Computed values

Task: estimate the DFT-r2SCAN result for a dilute Lu solute in HfTa5C6 (space group C2/m).
Answer: enthalpy of solution of Lu -1.84 eV, Lu solution enthalpy at saturation 0.01 eV and Lu-induced volume change per dopant atom 2.0 Å^3